Simulation summary

Co(0001) (clean surface), Cl atom (in Cl3Si; bonded to Si) of the adsorbed product of the step SiCl4 → SiCl3* + Cl*, adsorbate coverage of 1.19 per nm² by r²SCAN ΔSCF on r²SCAN+rVV10 geometries (remark: its lab check passed, but had no case like this; the product may have lower forms) → Cl 2p3/2 binding energy (referenced to the Fermi level, calibrated to one measured line) 198.90 eV
a-HfO2 (6.7 OH/nm²), Cl atom (bonded to Si; accepting an H bond from O) of intact adsorbed SiMeCl3, adsorbate coverage of 0.84 per nm² by r²SCAN ΔSCF on r²SCAN+rVV10 geometries (remark: its lab check passed, but had no case like this; one small patch, and a learned potential made the glass; at best metastable, as a reacted form is lower; a bond of the surface opens) → BE(Cl 2p3/2) relative to E_vac of the surface prior to adsorption (single-line experimental calibration) 204.33 eV
clean β-Ga2O3(010) surface, Cl atom (bonded to 2 Ga of the surface) of reacted ZrCl4 (split into Cl3Zr (on Ga and O) and Cl (on Ga)), adsorbate coverage of 0.73 per nm² by HSE06 ΔSCF on r²SCAN+rVV10 geometries (remark: its lab check passed, but had no case like this; the surface is metastable, as it has a lower form; other products may be lower) → BE(Cl 2p3/2) relative to E_vac of the surface prior to adsorption (single-line experimental calibration) 205.68 eV
clean Ge(100)-p(2×2) with buckled dimers, Cl atom (bonded to Ge of the surface) of the adsorbed product of the step TiCl4 → TiCl3* + Cl*, adsorbate coverage of 0.78 per nm² by HSE06 ΔSCF on r²SCAN+rVV10 geometries (remark: its lab check passed, but had no case like this; the product may have lower forms) → BE(Cl 2p3/2) relative to E_vac of the surface prior to adsorption (single-line experimental calibration) 202.94 eV
α-Al2O3(1-102) after hydroxylation, with 4.1 OH/nm² in terminal and 4.1 OH/nm² in bridging positions, Cl atom (bonded to Al of the surface; accepting an H bond from O) of reacted HCl (split into Cl (on Al) and H (on O)), adsorbate coverage of 0.82 per nm² by r²SCAN ΔSCF on r²SCAN+rVV10 geometries (remark: its lab check passed, but had no case like this; other products may be lower) → BE(Cl 2p3/2) relative to E_vac of the surface prior to adsorption (single-line experimental calibration) 203.46 eV
α-cristobalite SiO2(101) with 4.9 Q³ silanols/nm², Cl atom (bonded to Al; accepting 2 H bonds from O) of intact adsorbed AlEt2Cl, adsorbate coverage of 0.61 per nm² by HSE06 ΔSCF on r²SCAN+rVV10 geometries (remark: its lab check passed, but had no case like this) → BE(Cl 2p3/2) relative to E_vac of the surface prior to adsorption (single-line experimental calibration) 204.56 eV
clean In0.5Ga0.5As(110) slab, Cl atom (bonded to In of the surface) of reacted HCl (split into Cl (on In) and H (on As)), adsorbate coverage of 0.69 per nm² by r²SCAN ΔSCF on r²SCAN+rVV10 geometries (remark: its lab check passed, but had no case like this; the alloy is an ordered stand-in; other products may be lower) → BE(Cl 2p3/2) relative to E_vac of the surface prior to adsorption (single-line experimental calibration) 202.35 eV
(0001)-oriented hexagonal La2O3 with a hydroxylated surface carrying 10.0 OH sites per nm², Cl atom (in AlCl2; bonded to Al; accepting an H bond from O; one of 2 alike) of the adsorbed product of the step O-H* + AlCl3 → O-AlCl2* + HCl, adsorbate coverage of 0.83 per nm² by HSE06 ΔSCF on r²SCAN+rVV10 geometries (remark: its lab check passed, but had no case like this; one of several forms of this termination; the surface is metastable, as it has a lower form; the product may have lower forms; a little less sure, as it converged slowly) → BE(Cl 2p3/2) relative to E_vac of the surface prior to adsorption (single-line experimental calibration) 203.01 eV
bare Si(111), with adatoms and rest atoms (2×2), Cl atom (bonded to Si of the surface) of reacted HCl (split into Cl (on Si) and H (on Si)), coverage 0.65 per nm² by r²SCAN ΔSCF on r²SCAN+rVV10 geometries (remark: the real surface's full reconstruction is left out; other products may be lower) → BE(Cl 2p3/2) relative to E_vac of the surface prior to adsorption (single-line experimental calibration) 203.77 eV